a-InGaZnO4 (cooling rate 270 K/ps), H atom (neighbours Ga at 1.59 Å (which has 4 O), Ga at 1.74 Å (3 O); nearest O at 2.39 and 2.49 Å) at an O vacancy holding one H (charge 0; as H on metal; the missing O was bonded to 1 In and 2 Ga; nearest metals Ga at 1.7 Å, Ga at 1.7 Å, Zn at 2.9 Å, In at 3.4 Å and Zn at 3.5 Å); r2SCAN meta-GGA (remark: not checked against measurements; a learned potential made the glass; this form is never the stable one in HSE06); ¹H Fermi contact hyperfine coupling 3.2 MHz; ¹H hyperfine coupling tensor principal component (smallest in magnitude) 2.2 MHz; principal ¹H hyperfine coupling constant of intermediate magnitude 2.6 MHz; ¹H HFCC (largest-magnitude principal component) 4.7 MHz
a-InGaZnO (In:Ga:Zn = 2:3:1), O atom (bonded to 2 In, 1 Ga and 1 Zn; 3.33 Å from the defect) at an O vacancy holding one H (charge -1; as H on metal; the missing O was bonded to 1 In and 2 Ga; nearest metals In at 1.8 Å, Ga at 1.8 Å, Ga at 2.4 Å, Zn at 2.8 Å and In at 2.9 Å); r2SCAN meta-GGA (remark: such values missed their lab check; a learned potential made the glass; metals trap two of the electrons, and in HSE06 such forms are almost never as stable as charge +1); ¹⁷O C_Q -2.89 MHz; quadrupole asymmetry parameter η 0.79
tetragonal Ru2Al3 (I4/mmm, No. 139), Ti diffusion by exchange with a vacancy, on Ru's site, paired with a vacancy of Ru; optB86b-vdW on r²SCAN geometries (remark: the same calculation in r2SCAN missed its lab check; a structure wasn't relaxed in its final electronic state; an upper bound); diffusion activation energy at constant vacancy concentration 2.97 eV
wurtzite GaN (P63mc, No. 186), Si incorporated on the Ga sublattice neighboring Li incorporated on the Ga sublattice, charge +1, spin 1, about C1 symmetry, nucleus: N with 3 Ga at 1.94 to 1.95 Å and 1 Li at 2.31 Å, with the most spin, mean of 2 alike; PBEsol on HSE06 geometries; ¹⁴N isotropic hyperfine coupling constant 7.09 MHz; ¹⁴N anisotropic hyperfine constant b (A∥ = a + 2b) 10.6 MHz; e²Qq/h (¹⁴N) 1.52 MHz; spin-up minus spin-down electron count in the atom's Voronoi cell 0.481 electrons
gas-phase dissociative electron attachment e⁻ + Ti(NMe2)3(O2CH) → Ti(NMe2)3⁻ + O2CH; B2GP-PLYP-D3(BJ)//ωB97X-D3(BJ) (remark: not checked against measurements; a ground state's spin is unsure); thermodynamic threshold (T = 0 K) 5.47 eV
c-Si, C interstitial neighboring Zn at a substitutional site, net spin 0 μB at charge 0 and 1 μB at charge -1, in a metastable form at charge -1; DD-r²SCAN (remark: it has rearranged away from the named sites; the same atoms are lower as another defect; such values missed their lab check); E_rel (q = 0, from the q = -1 geometry) 0.10 eV; SHR in charge state 0, from the geometry of charge state -1 9.1; effective phonon frequency ħΩ for charge state 0 in the 0/-1 configuration coordinate diagram 11 meV; E_rel (q = -1, from the q = 0 geometry) 0.10 eV; SHR in charge state -1, from the geometry of charge state 0 8.9; effective phonon frequency ħΩ for charge state -1 in the 0/-1 configuration coordinate diagram 12 meV
reaction Cu(CF3C(O)CC(CF3)O)(vtms)* → Cu(vtms)* + CF3C(O)CC(CF3)O* on Al/Cu-terminated η2-CuAl(001) (axes b < c < a), vtms: vinyltrimethylsilane, SiC5H12; optB88-vdW//rev-vdW-DF2 (remark: the same calculation in rev-vdW-DF2 missed its lab check); activation energy (Ea) relative to the adsorbed reactant state 0.12 eV
I atom on Ni-terminated δ-Ni2Si(100) with axes b < a < c and a precoverage of 13.4 Si atoms nm⁻², 1.05 nm² cell; rev-vdW-DF2 (remark: the surface itself rearranges); shortest I–Si bond length between adsorbate and surface 2.49 Å
the gas-phase reaction [In(OMe)]2 → 2 In(OMe); a collision-limit estimate on ωB97M(2)//PBE0-D3(BJ) (remark: not checked against measurements); maximum possible log10 k∞ at 200 °C, k∞ in s⁻¹ 1.0
germanium (space group Fd-3m) substitutionally doped with titanium to 6.8×10²⁰ atoms/cm³ (1.56 atomic percent), periodic array of neutral dopants, at the undoped r2SCAN lattice, no spin-orbit coupling, conduction band edge taken at L; LAK on r²SCAN geometries (remark: not checked against measurements); center of the conduction-band Ti d level relative to the valence band edge 1.12 eV; Ti d-band minimum in the conduction band (relative to EV) 0.77 eV; high-energy edge of the titanium d level in the conduction band, measured from the top of the valence band 2.19 eV; Ti d-level filling in the conduction band 0.0 %; Ti site-projected character of the CB-resonant Ti d state 61 %
4H polytype of SiC (P6₃mc) with selenium substituted for 2.78% of its silicon atoms (1.3×10²¹ dopants per cm³), periodic array of neutral dopants, site beside 4 C (quasi-cubic), at the undoped r2SCAN lattice, site symmetry 3m, no spin-orbit coupling; HSE06 on r²SCAN geometries (remark: not checked against measurements; another form is close in energy, and other methods may prefer it); ΔEC on doping, lowest sublevel of the split edge -0.214 eV; spectral weight (split conduction band edge, lowest level) 71 %; conduction band edge shift ΔEc on doping (second-lowest split level) 0.328 eV; CB-edge spectral weight in the 2nd-lowest split level 17 %
decomposition of Al(C2H5)3* to Al(C2H5)2* + C2H5* on C2H5-covered Al/Sc-terminated Al3Sc(111) at 5.2 C2H5/nm², 1.16 nm² cell; rev-vdW-DF2 (remark: the layer rearranges into a higher form than its reference, and a lower one may exist); Al–C distance in the transition state, breaking bond 2.87 Å; imaginary frequency of the transition state (magnitude, rigid slab) 90 cm⁻¹; Bader charge on the adsorbate in the transition state (net) -0.74 e; change in forward activation energy on including zero-point energy 0.05 eV